r2SCAN+rVV10 run on free-standing (0001) film of 5 cation layers cut from layered hexagonal (P63/mmc) GaN, indexing cell: 3.3 × 3.3 × 4.7 Å, adsorbates: none (remark: not checked against measurements) finished: spacing between cation layers 1 and 2 (counted from the surface, mean of both faces) = 2.255 Å, spacing between cation layers 2 and 3 (counted from the surface, mean of both faces) = 2.365 Å
r2SCAN+rVV10 run on m-ZrO2 (011) slab in vacuum (P21/c, 8 cation layers), surface excess of 3 O per 38 Å² on each side, as peroxo species (remark: not checked against measurements) finished: spacing between cation layers 1 and 2 (counted from the surface, mean of both faces) = 1.503 Å, spacing between cation layers 2 and 3 (counted from the surface, mean of both faces) = 2.138 Å, spacing between cation layers 3 and 4 (counted from the surface, mean of both faces) = 1.592 Å, spacing between cation layers 4 and 5 (counted from the surface, mean of both faces) = 2.135 Å
r2SCAN+rVV10 run on c-CeO2(110) (fluorite, Fm-3m, free-standing slab, 8 cation layers), 6 H2O adsorbed on each surface per 42 Å² cell (remark: not checked against measurements) finished: spacing between cation layers 1 and 2 (counted from the surface, mean of both faces) = 1.972 Å, spacing between cation layers 2 and 3 (counted from the surface, mean of both faces) = 1.891 Å, spacing between cation layers 3 and 4 (counted from the surface, mean of both faces) = 1.935 Å, spacing between cation layers 4 and 5 (counted from the surface, mean of both faces) = 1.908 Å
r2SCAN+rVV10 run on m-Hf0.5Zr0.5O2 (-111) slab in vacuum (P21/c, 5 cation layers), alternating Hf and Zr planes, bare surfaces (remark: not checked against measurements) finished: spacing between cation layers 1 and 2 (counted from the surface, mean of both faces) = 3.163 Å, spacing between cation layers 2 and 3 (counted from the surface, mean of both faces) = 3.152 Å
r2SCAN+rVV10 run on freestanding polar orthorhombic (Pmn2_1) HfO2 (100) slab with 12 cation layers, indexing cell: 3.4 × 5.1 × 3.8 Å, adsorbates: none (remark: not checked against measurements) finished: spacing between cation layers 1 and 2 (counted from the surface, mean of both faces) = 1.349 Å, spacing between cation layers 2 and 3 (counted from the surface, mean of both faces) = 1.921 Å, spacing between cation layers 3 and 4 (counted from the surface, mean of both faces) = 1.595 Å, spacing between cation layers 4 and 5 (counted from the surface, mean of both faces) = 1.764 Å, spacing between cation layers 5 and 6 (counted from the surface, mean of both faces) = 1.664 Å, spacing between cation layers 6 and 7 (counted from the surface, mean of both faces) = 1.734 Å
r2SCAN+rVV10 run on unsupported 6-cation-layer slab model of the rutile (P42/mnm) TiO2 (101) surface, 2×1 supercell, 2 HCl adsorbed on each surface per 50 Å² cell (remark: not checked against measurements) finished: spacing between cation layers 1 and 2 (counted from the surface, mean of both faces) = 2.442 Å, spacing between cation layers 2 and 3 (counted from the surface, mean of both faces) = 2.526 Å, spacing between cation layers 3 and 4 (counted from the surface, mean of both faces) = 2.445 Å
r2SCAN+rVV10 run on unsupported 5-cation-layer slab model of the rutile (P42/mnm) SnO2 (100) surface, clean surface (remark: not checked against measurements) finished: spacing between cation layers 1 and 2 (counted from the surface, mean of both faces) = 2.401 Å, spacing between cation layers 2 and 3 (counted from the surface, mean of both faces) = 2.376 Å
r2SCAN+rVV10 run on freestanding Al2O3 thin film with (001) surfaces and 6 cation layers derived from the bulk θ structure (C2/m), indexed using lattice parameters 11.8, 2.9 and 5.6 Å, applied biaxial strain of -2%, nothing adsorbed (remark: not checked against measurements) finished: spacing between cation layers 1 and 2 (counted from the surface, mean of both faces) = 2.729 Å, spacing between cation layers 2 and 3 (counted from the surface, mean of both faces) = 2.849 Å, spacing between cation layers 3 and 4 (counted from the surface, mean of both faces) = 2.654 Å